First-principles data

## orthorhombic Y$_{2}$Ni$_{2}$Al (Immm)
DFT-r2SCAN results
shear modulus: 37.1 GPa
Young's modulus: 98.7 GPa
Poisson ratio: 0.33
density: 5.73 g/cm³
hydrostatic bulk modulus: 95.6 GPa
universal anisotropy index: 0.60

## monoclinic Hf$_{2}$TaSe$_{6}$ (C2/m)
r2SCAN+rVV10 results
quadrupole coupling size (Ta): 1087 MHz
highest NQR line (Ta): 225 MHz

## tetragonal La$_{2}$PdAl$_{4}$Ge$_{2}$ (I4/mmm)
DFT-r2SCAN results
quadrupole coupling size (Pd): 17.0 MHz
highest NQR line (Pd): 5.11 MHz
field gradient Vzz (Al): 3.38 ×10²¹ V/m²
field gradient's asymmetry (Al): 0.53
quadrupole coupling size (Al): 12.0 MHz
highest NQR line (Al): 3.42 MHz

## orthorhombic Pt$_{4}$CuZn$_{8}$ (Pmm2)
DFT-r2SCAN results
interband ε2 (3 eV): 10
interband ε2 (5 eV): 7.7